Calculated properties

When aluminum incorporated on the gallium sublattice (site 3 of 5) in Ga5InP6 in P3m1, trigonal (substituted fraction x = 1/15) is calculated with HSE06@PBE, the calculated widest gap near the Fermi level is 1.729 eV and the calculated gap between filled and empty levels is 1.729 eV.

We ran HSE06@PBE on tantalum incorporated on the niobium sublattice in rhombohedral NbKO3 in R3m, rhombohedral (substituted fraction x = 1/9) and found that its calculated widest gap near the Fermi level is 4.003 eV and its calculated gap between filled and empty levels is 4.003 eV.

We ran HSE06 on manganese incorporated on the copper sublattice in stannite SnHgCu2Se4 (25% Mn substitution) (remark: doubtful: the moment doesn't fit the electron count, so bands are partly filled on this k-mesh) and found that its calculated widest gap near the Fermi level is 0.227 eV, its calculated gap between filled and empty levels is 0.000 eV, its net spin moment of the cell is 4.75 μB and its largest spin moment on one atom is 4.441 μB. Measurements on undoped SnHgCu2Se4 (tetragonal, I-42m) find a band gap of 0.17 eV.

When InScSi2O7 in C2, monoclinic is calculated with r2SCAN+rVV10, the calculated widest gap near the Fermi level is 4.257 eV and the calculated gap between filled and empty levels is 4.257 eV.